First-principles data

tetragonal MgTaN2 [I41/amd, No. 141], (0 0 1) surface, terminated by MgTaN2 over MgTaN2 by r2SCAN -> change in distance of the outermost N atoms from the slab midplane on relaxation 0.03 Å, change in distance of the outermost Mg atoms from the slab midplane on relaxation 0.04 Å, change in distance of the outermost Ta atoms from the slab midplane on relaxation -0.17 Å
orthorhombic YFO, (1 2 1) surface, terminated by O over 2 O, O and O by r2SCAN+U -> change in distance of the outermost O atoms from the slab midplane on relaxation -0.13 Å
CaLaSn [I4/mmm], (103) surface, ending in half a plane of Ca over La by r2SCAN -> change in distance of the outermost Ca atoms from the slab midplane on relaxation 0.20 Å
orthorhombic NdNi2In [Pmma, No. 51], (0 0 1) surface, terminated by In over Nd by r2SCAN -> change in distance of the outermost In atoms from the slab midplane on relaxation -0.06 Å
PuIr2Si2 [P4/nmm], (100) surface, ending in PuIr2Si2 over PuIr2Si2 by r2SCAN -> change in distance of the outermost Si atoms from the slab midplane on relaxation 0.10 Å, change in distance of the outermost Pu atoms from the slab midplane on relaxation -0.08 Å
orthorhombic barium monogermanide [Cmcm, No. 63], (0 0 1) surface, terminated by half a layer of BaGe over BaGe by r2SCAN -> change in distance of the outermost Ba atoms from the slab midplane on relaxation -0.03 Å, change in distance of the outermost Ge atoms from the slab midplane on relaxation -0.33 Å
NbCoAs [Pnma], (001) surface, ending in Co over As by r2SCAN -> change in distance of the outermost Co atoms from the slab midplane on relaxation -0.13 Å
orthorhombic Ho2Al [Pnma, No. 62], (1 0 1) surface, terminated by Al over Ho and 2 Ho by r2SCAN -> change in distance of the outermost Al atoms from the slab midplane on relaxation -0.46 Å
half-Heusler MgCuSn, (1 1 0) surface, terminated by MgCuSn over MgCuSn by r2SCAN -> change in distance of the outermost Mg atoms from the slab midplane on relaxation -0.04 Å, change in distance of the outermost Cu atoms from the slab midplane on relaxation -0.09 Å, change in distance of the outermost Sn atoms from the slab midplane on relaxation 0.04 Å
tetragonal Rh2CrSn [I4/mmm, No. 139], (1 1 2) surface, terminated by Rh2CrSn over Rh2CrSn by r2SCAN -> change in distance of the outermost Rh atoms from the slab midplane on relaxation -0.15 Å, change in distance of the outermost Sn atoms from the slab midplane on relaxation 0.16 Å, change in distance of the outermost Cr atoms from the slab midplane on relaxation -0.03 Å
MgCo2B2 [I4/mmm], (001) surface, ending in half a plane of Mg over B by r2SCAN -> change in distance of the outermost Mg atoms from the slab midplane on relaxation -0.21 Å
tetragonal lanthanum silver oxysulfide [P4/nmm, No. 129], (1 0 1) surface, terminated by S over AgO by r2SCAN -> change in distance of the outermost S atoms from the slab midplane on relaxation -0.07 Å
trigonal NiAuIn2 [P-3m1, No. 164], (0001) surface, terminated by half a layer of Au over In by r2SCAN -> change in distance of the outermost Au atoms from the slab midplane on relaxation -0.18 Å
monoclinic CaBi2O4 [C2/m, No. 12], (0 0 1) surface, terminated by O over Bi by r2SCAN -> change in distance of the outermost O atoms from the slab midplane on relaxation -0.01 Å
cubic Ni2TaAl [Fm-3m, No. 225], (1 1 0) surface, terminated by Ni2TaAl over Ni2TaAl by r2SCAN -> change in distance of the outermost Ni atoms from the slab midplane on relaxation -0.15 Å, change in distance of the outermost Ta atoms from the slab midplane on relaxation 0.03 Å, change in distance of the outermost Al atoms from the slab midplane on relaxation 0.01 Å
colusite Cu13Ge3MoS16, (1 1 0) surface, terminated by half a layer of Cu3GeS4 over Cu3GeS4 and Cu4MoS4 by r2SCAN -> change in distance of the outermost Ge atoms from the slab midplane on relaxation -0.45 Å
trigonal CaCrTeO6 [P-31c, No. 163], (0001) surface, terminated by half a layer of Ca over 3 O by r2SCAN -> change in distance of the outermost Ca atoms from the slab midplane on relaxation -0.54 Å
perovskite strontium tantalum oxynitride, (1 0 1) surface, terminated by half a layer of SrN over O by r2SCAN -> change in distance of the outermost Sr atoms from the slab midplane on relaxation 0.14 Å, change in distance of the outermost N atoms from the slab midplane on relaxation -0.16 Å
rhombohedral Zr3NbC4 [R-3m, No. 166], (01-12) surface, terminated by half a layer of C over half a layer of Zr, half a layer of C and ZrNb by r2SCAN -> change in distance of the outermost C atoms from the slab midplane on relaxation -0.39 Å
orthorhombic iron hemiboride [Fddd, No. 70], (0 1 0) surface, terminated by Fe over Fe2B2 by r2SCAN -> change in distance of the outermost Fe atoms from the slab midplane on relaxation -0.07 Å
monoclinic NiPtSe4 [P2/m, No. 10], (1 0 0) surface, terminated by Se over Se and NiPt by r2SCAN+rVV10 -> change in distance of the outermost Se atoms from the slab midplane on relaxation -0.01 Å
orthorhombic YTa2N4 [Cmcm, No. 63], (1 3 0) surface, terminated by YN over 2 N by r2SCAN -> change in distance of the outermost N atoms from the slab midplane on relaxation 0.07 Å, change in distance of the outermost Y atoms from the slab midplane on relaxation -0.08 Å
orthorhombic Sm3Os [Pnma, No. 62], (0 0 1) surface, terminated by 2 Sm over Sm by r2SCAN -> change in distance of the outermost Sm atoms from the slab midplane on relaxation -0.04 Å
Sc3Co2Si3 [Cmcm], (100) surface, ending in Sc3Co2Si3 over Sc3Co2Si3 by r2SCAN -> change in distance of the outermost Sc atoms from the slab midplane on relaxation -0.06 Å, change in distance of the outermost Co atoms from the slab midplane on relaxation -0.10 Å